DFT results

compound & symmetry & system & functional & remark & isotropic part of the ¹³⁹La hyperfine tensor [MHz] & ¹³⁹La dipolar hyperfine term A$_{dip}$ (A∥ = A$_{iso}$ + 2A_dip) [MHz] \\
\hline
hexagonal La$_{2}$O$_{3}$ & No. 164 & C substitutional on La (C$_\text{La}$), charge +3, spin 1, about C1 symmetry, nucleus: La with 7 O at 2.35 to 2.77 Å, 2.77 Å from the atom with the most spin & PBEsol on HSE06 geometries & a lower, rearranged state exists; not fully relaxed; the isotropic part lacks core polarization & -8.20 & 0.53 \\